{"compound": "Co2PtSiGe", "space_group": "Amm2, orthorhombic", "method": "AM05", "near-Fermi-level density of states (DOS, window half-width ≈ 0.4 eV) [states/eV per atom]": 0.840, "largest local spin magnetic moment μ_spin [μB]": 0.893}
{"compound": "In3GaTe3Se", "space_group": "Cm", "method": "DFT-r2SCAN", "near-Fermi-level density of states (DOS, window half-width ≈ 0.2 eV) [states/eV per atom]": 0.397}
{"compound": "CoRh2Se2O2", "space_group": "Imma", "method": "DFT-HSE06", "near-Fermi-level density of states (DOS, window half-width ≈ 0.4 eV) [states/eV per atom]": 0.229}
{"compound": "Ni3Pd2Al", "space_group": "C2/m, monoclinic", "method": "DFT-r2SCAN", "volumetric mass density [g/cm3]": 9.259, "average nearest-neighbour interatomic distance [Å]": 2.501, "lattice parameter a [Å]": 6.972, "b lattice parameter [Å]": 4.230, "lattice parameter c [Å]": 5.073, "lattice angle β of the conventional cell [deg]": 94.36}
{"compound": "ZrRuMnAl", "space_group": "F-43m, cubic", "system": "uniaxial strain ε = -0.8% along [001]", "method": "DFT-r2SCAN", "net magnetic moment μ [μB/atom]": 0.86}
{"compound": "Y2CoNi4Si3", "space_group": "P-4m2", "method": "DFT-PBEsol", "V/N [Å³/atom]": 14.4}
{"compound": "C8H12Cl4N4O2V2", "space_group": "P-1, triclinic", "system": "under an applied pressure of 2 GPa", "method": "r2SCAN+D3(BJ)", "net magnetic moment μ [μB/atom]": 0.06}
{"compound": "C8H12O4", "space_group": "P-1, triclinic", "method": "HSE06+D3", "theoretical minimum direct band gap [eV]": 5.088}
{"compound": "ordered HgS0.2Te0.8", "space_group": "Imm2, orthorhombic", "method": "DFT-PBEsol", "remark": "without LO-TO splitting", "highest optical phonon frequency at Γ [cm-1]": 239}
{"compound": "CuAg2NbS3Te", "space_group": "Cm", "system": "Cm order with 50% unlike pairs", "method": "optPBE-vdW", "remark": "doubtful: it includes the strain energy of another functional's geometry", "energy measured from that of the Cm ordering with an unlike-pair fraction of 67% [meV atom⁻¹]": 10.93}
{"compound": "BaP3", "space_group": "P2_1/c, monoclinic", "method": "DFT-HSE06", "theoretical energy band gap [eV]": 2.11}
{"compound": "La2Y2PtCu3", "space_group": "Cm, monoclinic", "method": "r2SCAN+SOC", "theoretical energy band gap [eV]": 0.00}
{"compound": "La3MnAlS7", "space_group": "P6_3, hexagonal", "system": "ferromagnetic", "method": "DFT-HSE06", "largest local spin magnetic moment μ_spin [μB]": 4.444}
{"compound": "BeAg2VSe4", "space_group": "I-4", "method": "DFT-PBEsol", "E_f [eV per atom]": -0.36}
{"compound": "BaSrZn6In", "space_group": "P-3m1, trigonal", "system": "ordered P-3m1 structure with 100% unlike-atom pairs", "method": "DFT-HSE06", "theoretical energy band gap [eV]": 0.00}
{"compound": "Ge5MoRh4", "space_group": "P4/mmm, tetragonal", "method": "DFT-HSE06", "near-Fermi-level density of states (DOS, window half-width ≈ 0.2 eV) [states/eV per atom]": 0.423}